- amorphous oxide of In and Zn in the atomic ratio 5:1, In atom (neighbours O at 2.04, 2.06 and 2.07 Å; nearest metal Zn at 3.09 Å; 1.73 Å from the defect) with the most spin in its sphere at an O vacancy (charge +1; the missing O was bonded to 1 In and 2 Zn; nearest metals In at 1.7 Å, Zn at 2.1 Å, Zn at 2.7 Å, In at 3.6 Å and In at 3.6 Å): r²SCAN (remark: a learned potential made the glass; this form is never the stable one in HSE06) spin-up minus spin-down s-electron count in the atomic PAW sphere 0.111 electrons, spin-up minus spin-down p occupancy of the atom's PAW sphere 0.104 electrons, d spin density integrated over the atom's PAW sphere -0.001 electrons
- w-AlN:Sc with Sc at 16.7% of cation sites, (0001) film, +1% biaxial strain, one Al₄₀Sc₈N₄₈ SQS, single-domain: GGA-PBEsol (remark: not checked against measurements) piezoelectric constant e33 2.39 C/m2, piezoelectric constant e31 -0.69 C/m2, piezoelectric constant e15 -0.24 C/m2, e31,eff of a substrate-clamped thin film -1.94 C/m2
- the Σ5 (001) twist grain boundary in bcc Ta: PBEsol + spin-orbit coupling + Landauer transport (remark: the same calculation in r2SCAN missed its lab check) resistance-area product 1.19 fΩ m², mean electron reflection probability 68.2 %, area-normalised Landauer conductance, G/A 0.5728 ×10¹⁵ S/m²
- the gas-phase dissociative ionization e⁻ + Fe(dmbd) → Fe + dmbd⁺ + 2 e⁻, dmbd: 2,3-dimethylbutadiene: B2GP-PLYP-D3(BJ)//ωB97X-D3(BJ) (remark: not checked against measurements) reaction threshold energy from thermochemistry at 0 K 9.01 eV
- amorphous phase of In-Ga-Zn-O with 2:2:1 cation stoichiometry, O atom (bonded to 3 Ga; 3.86 Å from the defect) at interstitial H (charge -1; as a hydroxyl; nearest metals Zn at 2.3 Å, Ga at 2.4 Å, Ga at 2.4 Å, In at 2.8 Å and In at 2.9 Å): LAK on r²SCAN geometries (remark: such values missed their lab check; a learned potential made the glass; it may ionize in a larger cell; metals trap two of the electrons, and in HSE06 such forms are almost never as stable as charge +1) ¹⁷O quadrupolar coupling constant C_Q 3.92 MHz
- zinc-blende AlAs (F-43m), V on Al's site, neutral, 2 unpaired electrons: HSE06 (partly with r²SCAN force constants) + T-matrix and Boltzmann transport (remark: the same calculation in r2SCAN missed its lab check; leaves out scattering by the defect's spin or reorientation) κ_lat(300 K) at a defect concentration of 1×10¹⁷ cm⁻³ 100 W/m·K, phonon heat conductivity for 1 × 10¹⁸ defects per cubic centimetre at 300 K 98.9 W/m·K, kL (300 K, defect conc. 1e19 cm⁻³) 90.0 W/m·K, κL at 300 K with 1 × 10²⁰ defects/cm³ 56.2 W/m·K, phononic thermal conductivity at 300 K with 1 × 10²¹ defects per cubic centimetre 22.5 W/m·K
- γ-TiAl(110) (Al termination) with a CH₃C adlayer, in-plane cell area 1.37 nm²: rev-vdW-DF2 work function Φ at 5.8 nm⁻² 3.53 eV, mean Bader charge per adsorbate at 5.8 per nm² -1.75 e, work function Φ at 7.3 nm⁻² 3.43 eV, mean Bader charge per adsorbate at 7.3 per nm² -1.72 e
- a-Si₃N₄ slab terminated by NH₂ (4.3 nm⁻²) and NH (4.3 nm⁻²), tetrakis(ethylmethylamido)hafnium adsorbed on a full inhibitor layer of acetylacetone (enol) (bound by Hacac + NH2* → C5H7O2* + NH3; 3.4 per nm²), A = 1.16 nm², P = 10 Pa: transition-state theory on HSE06-D3(BJ)//r²SCAN+rVV10 (remark: not checked against measurements; one patch of a glass that a learned potential made; the slab has a lower form; with estimated vibrations) log10 of the equilibrium site occupancy (fraction of sites) by the intact molecule at 250 °C, neglecting reactions -10.7